DFT results

compound  symmetry  case  method  remark  change in the rigid work of separation per Mo atom (from the pure crystal's) [eV]  peak traction (in rigid separation, estimated at r2SCAN's peak opening) [GPa]  relative change in the peak traction (from the pure crystal's, estimated at r2SCAN's peak opening) [%]
cubic metallic rhodium  Fm-3m  cleavage fracture on a (111) plane decorated with Mo_Rh substitutional defects, molybdenum sheet concentration 4.0/nm², equivalent to 1 in every 4 primitive planar cells, neutral supercell, split at an interlayer distance of 2.19 Å  PBEsol on rescaled r2SCAN geometries  not checked against measurements; may be of another magnetic state  0.53  39.1  3.3